DFT results

HSE06 run on Pt5InBi intermetallic (space group P4/mmm), neutral vacancy on the In sublattice, 28 atoms per supercell, pure elements as reference (remark: doubtful: it includes the strain energy of another functional's geometry) finished: formation enthalpy = 3.22 eV
LDA run on Ba2Ag3Al4Sn intermetallic (space group P-4m2), neutral vacancy on the Ba sublattice, 30 atoms per supercell, pure elements as reference (remark: doubtful: it includes the strain energy of another functional's geometry) finished: formation enthalpy = 3.81 eV